Task: estimate the GGA-PBEsol result for the (0001) surface of NaBi3 (P63/mmc) (8.4 Å film).
Answer: mean distance to the nearest neighbour 3.369 Å, distance between the film's outermost nuclei 6.228 Å and shortest distance between two atoms 3.297 Å

Q: What does GGA-PBE give for the (001) surface of HgSb4 (P21/c) (14.3 Å film)?
A: The mean distance to the nearest neighbour is 2.851 Å, the distance between the film's outermost nuclei is 12.04 Å and the shortest distance between two atoms is 2.821 Å.

Task: estimate the GGA-PBE result for a (11-20)-oriented surface of HfNbCN (R3m) (9.6 Å film).
Answer: mean distance to the nearest neighbour 2.151 Å, distance between the film's outermost nuclei 8.003 Å and shortest distance between two atoms 2.084 Å

Q: What does PBE+D3(BJ) give for a freestanding sheet of GaS (R-3m) (2 layers)?
A: The mean distance to the nearest neighbour is 2.345 Å, the height between the outermost atoms is 12.33 Å and the mean spacing of the layers is 7.703 Å.

Q: What does GGA-PBEsol give for the (10-10) surface of MnBi (P63/mmc) (14.6 Å film)?
A: The mean distance to the nearest neighbour is 2.776 Å, the distance between the film's outermost nuclei is 13.37 Å and the shortest distance between two atoms is 2.709 Å.

Task: estimate the GGA-PBEsol result for the (110) surface of MnNi2Al (Fm-3m) (6.1 Å film).
Answer: mean distance to the nearest neighbour 2.427 Å, distance between the film's outermost nuclei 4.140 Å and shortest distance between two atoms 2.370 Å

Task: estimate the GGA-PBEsol result for a (110)-oriented surface of InP (6.2 Å film).
Answer: mean distance to the nearest neighbour 2.526 Å, distance between the film's outermost nuclei 4.612 Å and shortest distance between two atoms 2.509 Å

Task: estimate the PBE+D3(BJ) result for a freestanding sheet of Bi₄SSe₅ (Pm) (1 layer).
Answer: mean distance to the nearest neighbour 2.860 Å, height between the outermost atoms 7.083 Å, lattice constant a 4.103 Å and lattice constant b 7.107 Å

Task: estimate the DFT-LDA result for a (001)-oriented surface of LiBeAs (P4/nmm) (6.1 Å film).
Answer: mean distance to the nearest neighbour 2.433 Å, distance between the film's outermost nuclei 3.930 Å and shortest distance between two atoms 2.317 Å

Task: estimate the GGA-PBEsol result for a (11-20)-oriented surface of In₂Ga₃As₅ (R3m) (4.1 Å film).
Answer: mean distance to the nearest neighbour 2.458 Å, distance between the film's outermost nuclei 2.897 Å and shortest distance between two atoms 2.396 Å

Q: What does GGA-PBEsol give for the (0001) surface of In2S3 (R-3c) (8.8 Å film)?
A: The mean distance to the nearest neighbour is 2.572 Å, the distance between the film's outermost nuclei is 6.018 Å and the shortest distance between two atoms is 2.509 Å.

Q: What does r2SCAN meta-GGA give for a (100)-oriented surface of CaN₂ (I4/mmm) (8.9 Å film)?
A: The mean distance to the nearest neighbour is 1.623 Å, the distance between the film's outermost nuclei is 7.364 Å and the shortest distance between two atoms is 1.199 Å.

Task: estimate the GGA-PBEsol result for the (110) surface of zinc-blende MgSe (F-43m) (12.6 Å film).
Answer: mean distance to the nearest neighbour 2.533 Å, distance between the film's outermost nuclei 10.81 Å and shortest distance between two atoms 2.498 Å

Task: estimate the r2SCAN meta-GGA result for a (10-10)-oriented surface of MoAl₅ (P6₃22) (12.7 Å film).
Answer: mean distance to the nearest neighbour 2.680 Å, distance between the film's outermost nuclei 11.25 Å and shortest distance between two atoms 2.584 Å

Q: What does GGA-PBEsol give for a (11-20)-oriented surface of GaAlNAs (P3m1) (7.1 Å film)?
A: The mean distance to the nearest neighbour is 2.002 Å, the distance between the film's outermost nuclei is 6.643 Å and the shortest distance between two atoms is 1.811 Å.

Task: estimate the GGA-PBE result for a (11-20)-oriented surface of InAlPAs (R3m) (10.3 Å film).
Answer: mean distance to the nearest neighbour 2.459 Å, distance between the film's outermost nuclei 9.152 Å and shortest distance between two atoms 2.363 Å

Task: estimate the GGA-PBEsol result for a (010)-oriented surface of LiGaS₂ (Pna2₁) (11.8 Å film).
Answer: mean distance to the nearest neighbour 2.287 Å, distance between the film's outermost nuclei 10.42 Å and shortest distance between two atoms 2.151 Å

Q: What does GGA-PBE give for a (001)-oriented surface of MgCuAl₂ (Cmcm) (10.7 Å film)?
A: The mean distance to the nearest neighbour is 2.551 Å, the distance between the film's outermost nuclei is 9.831 Å and the shortest distance between two atoms is 2.492 Å.

Q: What does GGA-PBE give for a (001)-oriented surface of GeSi₃O₈ (Immm) (9.2 Å film)?
A: The mean distance to the nearest neighbour is 1.766 Å, the distance between the film's outermost nuclei is 8.464 Å and the shortest distance between two atoms is 1.697 Å.

Task: estimate the GGA-PBEsol result for the (11-20) surface of Bi2TeSe (R-3m) (7.0 Å film).
Answer: mean distance to the nearest neighbour 2.966 Å, distance between the film's outermost nuclei 4.572 Å and shortest distance between two atoms 2.898 Å

Task: estimate the GGA-PBEsol result for a (11-20)-oriented surface of ZrWC₂ (P-6m2) (7.6 Å film).
Answer: mean distance to the nearest neighbour 2.109 Å, distance between the film's outermost nuclei 6.364 Å and shortest distance between two atoms 1.980 Å

Task: estimate the DFT-LDA result for the (0001) surface of Ag3AuS2 (R32) (11.0 Å film).
Answer: mean distance to the nearest neighbour 2.297 Å, distance between the film's outermost nuclei 10.20 Å and shortest distance between two atoms 2.226 Å

Q: What does GGA-PBEsol give for a (110)-oriented surface of Fe₂PtNi (Pmmm) (6.3 Å film)?
A: The mean distance to the nearest neighbour is 2.483 Å, the distance between the film's outermost nuclei is 4.287 Å and the shortest distance between two atoms is 2.445 Å.

Q: What does GGA-PBE give for a (101)-oriented surface of TaSi₂ (I4/mmm) (9.1 Å film)?
A: The mean distance to the nearest neighbour is 2.605 Å, the distance between the film's outermost nuclei is 7.713 Å and the shortest distance between two atoms is 2.519 Å.

Q: What does GGA-PBEsol give for a (11-20)-oriented surface of α-CTa₂ (4.6 Å film)?
A: The mean distance to the nearest neighbour is 2.099 Å, the distance between the film's outermost nuclei is 3.006 Å and the shortest distance between two atoms is 2.070 Å.

Q: What does GGA-PBE give for the (100) surface of Ti2CoNiSi2 (Pmn21) (3.7 Å film)?
A: The mean distance to the nearest neighbour is 2.333 Å, the distance between the film's outermost nuclei is 2.350 Å and the shortest distance between two atoms is 2.258 Å.

Task: estimate the GGA-PBEsol result for a (10-10)-oriented surface of Zr₂InC MAX phase (5.8 Å film).
Answer: mean distance to the nearest neighbour 2.429 Å, distance between the film's outermost nuclei 6.330 Å and shortest distance between two atoms 2.193 Å

Q: What does GGA-PBE give for a (11-20) slab of CdS (about 8 Å thick, with Te for the outermost S)?
A: The mean distance to the nearest neighbour is 2.597 Å, the height between the outermost atoms is 7.443 Å and the distance from a replaced site to the nearest atom of the rest of the film is 2.766 Å.

Task: estimate the GGA-PBEsol result for a (110)-oriented surface of WMoGeSi₃ (P4mm) (4.6 Å film).
Answer: mean distance to the nearest neighbour 2.529 Å, distance between the film's outermost nuclei 3.015 Å and shortest distance between two atoms 2.493 Å

Q: What does GGA-PBE give for the (11-20) surface of MgZnO2 (R-3m) (4.6 Å film)?
A: The mean distance to the nearest neighbour is 2.033 Å, the distance between the film's outermost nuclei is 2.954 Å and the shortest distance between two atoms is 2.006 Å.

Task: estimate the GGA-PBE result for a (11-20)-oriented surface of CdSnTe₃ (R3m) (4.4 Å film).
Answer: mean distance to the nearest neighbour 2.863 Å, distance between the film's outermost nuclei 2.692 Å and shortest distance between two atoms 2.792 Å

Q: What does GGA-PBEsol give for a (001) slab of MgMnGe (about 13 Å thick, with Al for the outermost Mg)?
A: The mean distance to the nearest neighbour is 2.564 Å, the height between the outermost atoms is 9.999 Å and the distance from a replaced site to the nearest atom of the rest of the film is 2.594 Å.